At the DFT-PBE level, the (010) surface of NbWMoC3 (Amm2) (7.4 Å film) shows a surface energy per unit area of 3.0 J/m^2.
At the WC level, a (001)-oriented surface of β-SbO2 (C2/c, no. 15) (film thickness 9.1 Å) (remark: doubtful: it includes the strain energy of another functional's geometry) shows a surface energy per unit area of 1.5 J/m^2.
At the EAM (force field) level, a (11-20)-oriented surface of Ag (R-3m, no. 166) (film thickness 5.7 Å) shows a surface energy per unit area of 1.1 J/m^2. When Ag (Fm-3m) is measured, the mean surface energy is 1.14 J/m² (crystal-vapor).
According to DFT-PBEsol, a (110)-oriented surface of rock-salt SrO (film thickness 7.2 Å) (remark: doubtful: it includes the strain energy of another functional's geometry) has a surface energy per unit area of 1.2 J/m^2.